Q: What does CCSD(T)//ωB97X-D3(BJ) give for gaseous SiH3Cl (name: chlorosilane)?
A: The vertical ionization energy is 11.76 eV and the adiabatic ionization energy is 11.32 eV.

Q: What does LC-ωPBE-D3(BJ)/SMD//B3LYP-D4 give for the aqueous cleavage of the Si-C bond of Si(OH)3-C≡CH (a cluster model of a low-k film, as made or after a plasma) by F⁻ (3 further explicit waters, etchant at 1 mol/L, an alternative to the lowest path found, associative path) (remark: this method missed its lab check)?
A: The Gibbs energy barrier at 25 °C (largest rise from the reactants or any minimum reached first) is 71.2 kJ/mol.

Task: estimate the r²SCAN+rVV10 on rescaled rev-vdW-DF2 geometries result for In substituting for one Ru atom 3.9 Å beneath the stepped Ru(10-15) surface (remark: the same calculation in rev-vdW-DF2 missed its lab check on pure metals).
Answer: substitution energy (In taken from gaseous InH3 minus 3/2 H2, Ru returned to solid Ru) -1.26 eV

Task: estimate the PBEsol at r²SCAN's lattice result for a Hᵢ center in boron nitride (BN) [F-43m] (charge -1, C3v symmetry, local vibrational mode: the highest of 2, mainly a stretch of B-H) (remark: rough, as the stretch pulls hard on its neighbours).
Answer: harmonic wavenumber 2319 cm-1

Task: estimate the RPBE//rev-vdW-DF2 result for the reaction Ti(N(CH3)2)4* → Ti(CH3NCH2)(N(CH3)2)3* + H* on Si-terminated C54-TiSi2(111) precovered with 8.8 Si per nm² (A = 1.82 nm²) (remark: the barrier may be far too high, as the path may not begin at the reactant's lowest pose; the search may have missed a lower arrangement of the layer).
Answer: energy of the transition state relative to the gas-phase reactant 1.21 eV

Task: estimate the r²SCAN-D4//ωB97X-D3(BJ) result for the gas-phase dissociation W(CO)5(CNMe) → W(CO)4(CNMe) + CO (CNMe: methyl isocyanide) (remark: not checked against measurements).
Answer: bond dissociation energy at 0 K 2.06 eV

Task: estimate the rev-vdW-DF2 result for the SiH adsorbate layer on the mixed Mo–Si termination of tetragonal MoSi₂(110) (A = 1.25 nm²) (remark: at best metastable in rev-vdW-DF2).
Answer: work function (11.2 per nm²) 4.70 eV and mean Bader charge per adsorbate (11.2 per nm²) -0.04 e

Task: estimate the r²SCAN on HSE06 geometries result for Al on Sn's site in rutile SnO2 [P42/mnm] (charge +1, spin 1, about C1 symmetry, nucleus: Sn with 6 O at 2.03 to 2.23 Å, 2.23 Å from the atom with the most spin).
Answer: net spin on the atom (in its Voronoi cell) -0.007 electrons

Task: estimate the DFT (r2SCAN) result for an O atom (bonded to 2 In and 1 Zn; 2.96 Å from the defect) at interstitial H (charge +1; as a hydroxyl; nearest metals In at 2.7 Å, Ga at 2.7 Å, In at 2.8 Å, In at 2.8 Å and Ga at 3.2 Å) in amorphous indium gallium zinc oxide with an atomic ratio of In:Ga:Zn = 4:2:3 (remark: such values missed their lab check; a learned potential made the glass).
Answer: quadrupole coupling C_Q of ¹⁷O 5.33 MHz and field-gradient asymmetry η 0.69

Q: What does transition-state theory on rev-vdW-DF2//r²SCAN+rVV10 give for tricarbonyl(trimethylenemethane)ruthenium adsorbed on a full inhibitor layer of CF3COOH (bound by CF3COOH → C2O2F3* + ½ H2; 6.1 per nm²), less one molecule per cell, on bare Cu(111) surface (supercell area 1.48 nm², p_gas = 10 Pa) (remark: not checked against measurements; with estimated vibrations)?
A: The log10 of the equilibrium fractional coverage by the intact molecule, ignoring reactions (250 °C) is -9.4.

Q: What does RPBE//rev-vdW-DF2 give for the reaction SiH2Cl2* → SiH2Cl* + Cl* on Ni/Si-terminated NiSi(111) precovered with 1.9 acac per nm² (1.54 nm² cell, acac: acetylacetonate)?
A: The reverse activation barrier from the separately adsorbed products is 1.23 eV and the energy of the transition state relative to the gas-phase reactant is 0.73 eV.

Q: What does ωB97X-D3(BJ) give for gaseous Ga(NH2) (name: amidogallium)?
A: The Ga-N distance is 1.868 Å.